{"compound": "B4C", "space_group": "#8", "system": "point defect K_i", "method": "DD-RSH-CAM", "remark": "this charge state isn't settled", "distance from the K atom to its nearest neighbour, C (charge +1) [Å]": 2.23, "distance from the K atom to its nearest neighbour, C (charge -1) [Å]": 2.24, "distance from the K atom to its nearest neighbour, C (charge -2) [Å]": 2.23}